DFT results

compound	system	method	remark	result
gaseous SiBrI2	name: bromodiiodosilyl radical	B2GP-PLYP-D3(BJ)//ωB97X-D3(BJ)	not checked against measurements	vertical ionisation energy (VIE) 8.12 eV; vertical EA 2.20 eV; adiabatic electron affinity 3.13 eV; vertical detachment energy of the anion 3.63 eV
gas-phase ion-pair dissociation e⁻ + NbO₂F → NbOF⁺ + O⁻ + e⁻	-	B2GP-PLYP-D3(BJ)//ωB97X-D3(BJ)	not checked against measurements	minimum energy thermochemically required for the reaction at 0 K 13.50 eV
amorphous InGaZnO₄ (a-InGaZnO₄)	O atom (bonded to 1 In and 2 Ga; 2.83 Å from the defect) at an O vacancy holding two H (charge +2; as one H on metal and a hydroxyl; the missing O was bonded to 2 Ga and 1 Zn; nearest metals Ga at 1.8 Å, Ga at 1.9 Å, Zn at 2.5 Å, Zn at 3.9 Å and Ga at 3.9 Å)	LAK on r²SCAN geometries	such values missed their lab check; a learned potential made the glass	C_Q(¹⁷O) 6.02 MHz
gaseous RuHF3⁺	doublet, cation of: trifluorohydridoruthenium	ωB97X-D3(BJ)	-	ZPE correction 0.405 eV; smallest harmonic wavenumber 51 cm-1; highest vibrational frequency in the harmonic approximation 2286 cm-1
gas-phase reaction Al(CH3CH(CH3)O)(CH3)2 + cyclo[OSiH2OSiH2OSiH2OSiH2] → Al(OSiH2OSiH2OSiH2OSiH2OCH(CH3)2)(CH3)2	second reactant: a molecular model of a siloxane ring of four Si; surface modeled: silica	PBE0-D3(BJ)//ωB97X-D3(BJ)	not checked against measurements; the new group bends back onto the metal, which a surface may not allow; the bond is only partly broken in the product	enthalpy change from reactants to products at 298 K -107.1 kJ/mol
clean (0001) facet of Ru	reaction Ru(EtCp)2 → Ru(EtCp)* + EtCp* (Ru(EtCp)2 = bis(ethylcyclopentadienyl)ruthenium), cell footprint 1.01 nm², gas pressure set to 10 Pa	transition-state theory on r²SCAN+rVV10	this method missed its lab check on sticking probabilities; a higher saddle may lie on the way; a structure isn't fully relaxed; crowded by its periodic images; the adsorbed molecule has a nearly broken bond; with estimated vibrations	log10 of the prefactor of the reaction from the adsorbed state in s⁻¹ at 250 °C 13.0; log10 of the forward rate constant from the adsorbed state (s⁻¹) at 250 °C -2.3
bixbyite In₂O₃	vacant indium site, 6-fold O-coordinated In site, mean distance 2.19 Å, total magnetic moment 1 μB for q = 0 and 0 μB for q = -1	DD-r²SCAN	one charge is never the lowest (negative U); such values missed their lab check	vertical photoionization energy for electron emission from charge state -1 2.43 eV
dissociation of adsorbed Mo(NH)I₂ into adsorbed MoNI₂ and H on Mo/N-terminated β-Mo₂N(001)	-	harmonic transition-state theory on optB88-vdW//rev-vdW-DF2	the same calculation in rev-vdW-DF2 missed its lab check on barriers	log10 k_b (s⁻¹ per site, unit coverages) at 300 °C 1.7